First-principles data

With CCSD(T)//ωB97X-D3(BJ), we obtain for the gas-phase ion-pair formation e⁻ + i-C4H10 → iPr⁺ + CH3⁻ + e⁻ (parent molecule: isobutane) (remark: not checked against measurements) a thermochemical reaction threshold ΔE(0 K) of 11.07 eV.

Calculations on tetrakis(dimethylamido)zirconium adsorbed on amorphous HfO2 surface with an OH density of 6.7 nm⁻² (1.19 nm² periodic slab, gas held at 10 Pa) with transition-state theory on HSE06-D3(BJ)//r²SCAN+rVV10 (remark: not checked against measurements; one patch of a glass that a learned potential made) yield a log10 of the equilibrium fractional coverage by the intact molecule at 250 °C, ignoring reactions of -5.3.

Calculations on interstitial helium diffusion in scandium trialuminide (Al3Sc) (Pm-3m) with r²SCAN + harmonic transition-state theory (remark: not checked against measurements; most of the impurity would be trapped at vacancies, so a measured diffusivity would be lower) yield a log10 of the diffusion coefficient in m²/s at 100 °C of -19.1, a log10 of the diffusion coefficient in m²/s at 400 °C of -12.9, a log10 of the diffusion coefficient in m²/s at 800 °C of -10.1, a diffusion activation energy Q (from the slope of the Arrhenius plot at 400 °C) of 1.02 eV and a log10 D0 (D0 in m²/s, T = 400 °C) of -5.3.

With ωB97M-V//ωB97X-D3(BJ), we obtain for dissociative ionization of gas-phase ZrOCl2 by electron impact to give ZrCl2⁺ + O + 2e⁻ (remark: not checked against measurements) a thermochemical reaction threshold ΔE(0 K) of 14.75 eV.

With HSE06 on r²SCAN+rVV10 geometries, we obtain for wurtzite AlN co-doped with Ca (8.33% of cation sites) and Si (8.33% of cation sites) (ε = +1% (biaxial), (0001) film, Al40Ca4Si4N48 SQS supercell, collective wurtzite-to-wurtzite inversion via the layered-hexagonal geometry) a theoretical band gap (at the transition state) of 4.25 eV.

Calculations on an adlayer of atomic N on Mo/Si-terminated tetragonal MoSi2(110) (1.25 nm² cell) with rev-vdW-DF2 (remark: not checked against measurements; the surface itself rearranges; may be far too high, as forms that rebuild the surface were set aside) yield an integral formation energy per adsorbate at 12.0 nm⁻², referred to gaseous N2 of -0.47 eV, an integral formation energy per adsorbate at 13.6 nm⁻², referred to gaseous N2 of -0.38 eV and an integral formation energy per adsorbate at 16.8 nm⁻², referred to gaseous N2 of -0.11 eV.

Calculations on the gas-phase dissociation SeHPh → SeH + Ph with CCSD(T)//ωB97X-D3(BJ) (remark: not checked against measurements) yield a BDE(0 K) of 3.18 eV.

Calculations on an In atom (neighbours O at 2.10, 2.11, 2.13, 2.17 and 2.21 Å; nearest metal Zn at 3.16 Å; 5.15 Å from the defect) at an O vacancy holding one H (charge 0; as H on metal; the missing O was bonded to 1 In, 1 Ga and 1 Zn; nearest metals In at 1.9 Å, Zn at 2.0 Å, Ga at 2.3 Å, In at 2.8 Å and In at 3.5 Å) in amorphous form of InGaZnO4 with LAK on r²SCAN geometries (remark: not checked against measurements; a learned potential made the glass; it may ionize in a larger cell; the isotropic part lacks core polarization; this form is never the stable one in HSE06) yield an isotropic hyperfine constant A_iso of ¹¹⁵In of 168 MHz, a smallest-magnitude principal value of the ¹¹⁵In hyperfine tensor of 166 MHz, a ¹¹⁵In hyperfine coupling tensor principal component (intermediate in magnitude) of 166 MHz and a largest-magnitude eigenvalue of the In-115 hyperfine matrix of 172 MHz.

Calculations on interstitial-type H defect near the boundary of non-crystalline HfO2 on non-crystalline InGaZn4O7 (site in a-InGaZn4O7 at 3.4 Å from interface no. 1, bound to 1 O in the +1 state and to 2 Zn in the -1 state) with HSE (remark: one site in one model; a metastable level; a charge may be bound only by the small cell; this method missed its lab check) yield an E(0/-1) − EV, with EV of amorphous InGaZn4O7 of 1.38 eV, an energy from the 0/-1 transition level up to the amorphous InGaZn4O7 CBM of 1.09 eV, an E(0/-1) − EV, with EV of amorphous HfO2 of 1.08 eV and an energy from the 0/-1 transition level up to the amorphous HfO2 CBM of 4.48 eV.

With r²SCAN+rVV10, we obtain for tetragonal P42/nmc HfO2 with Mn substituting 6.25% of the cation sites and charge-compensating vacancies on 3.12% of the O sites (σ = 0, single SQS configuration, Hf30Mn2O62) (remark: the tetragonal cell is distorted, and is tetragonal only on average) an average Bader charge per Mn atom of 1.52 e, an average Bader charge per Hf atom of 2.73 e and an average Bader charge per O atom of -1.37 e.

Calculations on interstitial nitrogen diffusion in dipalladium silicide (Pd2Si) (P-62m) (fastest direction: [001]) with r²SCAN + harmonic transition-state theory (remark: not checked against measurements; one saddle of the network is mostly a move of host atoms, with an assumed prefactor) yield a log10 of the diffusion coefficient in m²/s at 100 °C of -21.5, a log10 of the diffusion coefficient in m²/s at 400 °C of -14.9, a log10 of the diffusion coefficient in m²/s at 800 °C of -11.9, a diffusion activation energy Q (from the slope of the Arrhenius plot at 400 °C) of 1.08 eV and a log10 D0 (D0 in m²/s, T = 400 °C) of -6.8.

With HSE06 on r²SCAN geometries, we obtain for an O atom (bonded to 2 In, 1 Ga and 1 Zn at 1.93 to 2.17 Å) in amorphous indium gallium zinc oxide with an atomic ratio of In:Ga:Zn = 4:2:3 (quenched, defect-free, sample ID 6) (remark: such values missed their lab check; a learned potential made the glass; the sign means little, as η is near 1) a C_Q(¹⁷O) of 2.44 MHz.

With r²SCAN+rVV10, we obtain for CH4 adsorbate on a bare β-Si3N4(0001) slab (molecular adsorption, coverage 0.67 nm⁻²) (remark: the surface is metastable, as it has a lower form; at best metastable, as a reacted form is lower in r2SCAN+rVV10) a shortest C-Si bond length between adsorbate and surface of 2.33 Å and a maximum adsorption-induced C–H bond length change of 0.023 Å.

Calculations on the initial uptake of tricarbonyl(trimethylenemethane)ruthenium after the inhibitor pentanenitrile (100 Pa; a full layer wherever it stays) on adsorbate-free Ru(0001) against model SiOCH (methylated a-SiO2, 2.8 Si-bound CH3 and 1.4 OH per square nanometre) (at 10 Pa precursor) with transition-state theory on r²SCAN+rVV10 (no better than guessing on published processes) (remark: this method missed its lab check on sticking probabilities; first steps on ideal surfaces, not a film's selectivity; one patch of a glass that a learned potential made; the slab may have a lower form; this approach missed its lab check on selectivity; uptake on Ru(0001) is rough; uptake on SiOCH may be too low) yield a lg of the substrate-to-substrate uptake rate ratio, Ru(0001) divided by SiOCH, T = 150 °C of 4.5.

With r²SCAN+rVV10//rev-vdW-DF2, we obtain for dissociation of adsorbed cyclo[CH(O)CH2CHCHCHCH] into cyclo[CCH2CH(O)CHCHCH]* and H* on Mo(110) (remark: the same calculation in rev-vdW-DF2 missed its lab check) a forward barrier Ea,fwd, referenced to the adsorbed reactant of 0.65 eV.

Calculations on the (N_O–V_O) defect complex in ordered Hf0.5Zr0.5O2 (Pc) (polar orthorhombic phase, Hf and Zr in alternate (001) planes, charge +1, on the O site with 2 Hf at 2.04 to 2.13 Å and 1 Zr at 2.17 Å and the O site with 2 Hf at 2.13 to 2.25 Å and 2 Zr at 2.13 to 2.26 Å, atom: O with 2 Hf at 2.04 to 2.15 Å and 2 Zr at 2.20 to 2.33 Å, 4.3 Å from the defect) with PBEsol ΔSCF on r²SCAN geometries (remark: such values missed their lab check) yield an O 1s binding energy shift with respect to the corresponding site in the pristine bulk of 0.54 eV and an O 1s core-level shift with respect to the site-averaged pristine bulk value of 0.76 eV.

Calculations on an Al_i center in B-tantalum(V) oxide (C2/c) with DD-RSH-CAM (remark: a lower state may be missing; this method missed its lab check) yield a (2+/3+) defect level above the top of the valence band of 4.84 eV and a (2+/3+) defect level below the bottom of the conduction band of 0.81 eV.

With transition-state theory with Eckart tunneling on PBE0-D3(BJ)//ωB97X-D3(BJ), we obtain for the bimolecular gas-phase insertion step SiH2 + SiH2(CH3)2 → CH3SiH(CH3)SiH3 (remark: the same calculation in ωB97M-V missed its lab check on rates; in ωB97M-V at 300 °C it's limited by collisions, so only an upper bound; a lower saddle may exist; overstated, as the saddle lies below the reactants; may be far slower at low pressure) a log10 of the high-pressure-limit rate constant (cm³ molecule⁻¹ s⁻¹) at 100 °C of -9.3, a log10 of the high-pressure-limit rate constant (cm³ molecule⁻¹ s⁻¹) at 200 °C of -9.3, a log10 of the high-pressure-limit rate constant (cm³ molecule⁻¹ s⁻¹) at 300 °C of -9.2 and a log10 of the high-pressure-limit rate constant (cm³ molecule⁻¹ s⁻¹) at 400 °C of -9.2.

With harmonic transition-state theory on r²SCAN+rVV10//rev-vdW-DF2, we obtain for the reaction SiHF3* → SiHF2* + F* on Si-terminated C54-TiSi2(111) (remark: the same calculation in rev-vdW-DF2 missed its lab check on barriers; a lower path, on which other bonds change too, may exist) a lg(k_rev/s⁻¹) at 300 °C, site-normalised, unit coverages of 2.8 and a common logarithm of the reaction probability per molecule striking the surface from the gas at 300 °C of -12.3.

With HSE06 ΔSCF on r²SCAN+rVV10 geometries, we obtain for an F atom (bonded to Si of the surface; one of 2 alike) of reacted F2 (split into 2 × F (on Si)) on H-terminated Si(100)-(2×1) (one H per dimer atom) (at a coverage of 0.85/nm²) (remark: not checked against measurements; other products may be lower) a F 1s core-level shift with respect to F bound to another F in gaseous F2 of -6.12 eV.

Calculations on an O atom (bonded to 1 Si at 1.77 Å and 3 Al at 1.94 to 2.21 Å; 1.6 Å into the amorphous Al2O3 from the interface) in a stack of a-Al2O3 on a-Si3N4 with r²SCAN ΔSCF on HSE06 geometries (remark: atoms' shifts narrowly missed their lab check; one small model of the interface) yield an O 1s core-electron binding energy shift (ΔCEBE), with the a-Al2O3 interior average set to zero of 0.71 eV.

With r²SCAN+rVV10, we obtain for the reaction O-SiH3* + NH3 → O-SiH2(NH2)* + H2 (co-reactant's ligand exchange; following O-H* + SiH3(NiPr2) → O-SiH3* + HNiPr2; the grafted Si is bonded to one O of the surface) on α-cristobalite SiO2(101) with 4.9 single Si-OH groups per nm² (in-plane supercell area 1.63 nm²) a ZPE correction to the activation barrier, relative to the adsorbed state of -0.06 eV, a ZPE contribution to the saddle-point energy relative to the separated reactants of 0.02 eV, a zero-point energy correction to the adsorption energy before reaction of 0.09 eV and a zero-point vibrational energy (ZPVE) correction to the reaction energy between separated reactants and separated products of -0.12 eV.

With r²SCAN, we obtain for wurtzite AlN co-doped with In (4.17% of cation sites) and Y (4.17% of cation sites) (zero stress, one Al44In2Y2N48 special quasirandom structure (SQS), single-domain) (remark: not checked against measurements) a piezoelectric coefficient e33 of 1.51 C m⁻², a piezoelectric coefficient e31 of -0.60 C m⁻², a piezoelectric coefficient e15 of -0.33 C m⁻² and an effective piezoelectric stress coefficient e31,f of a clamped film of -1.07 C m⁻².

With RPBE//rev-vdW-DF2, we obtain for the CH3C(CH2)NH2/Co(0001) adsorption system (remark: the same calculation in rev-vdW-DF2 missed its lab check) an adsorption energy (negative values indicate binding) of -0.12 eV and an E_f [CH4(g)/NH3(g)/H2(g) reference] of 3.52 eV.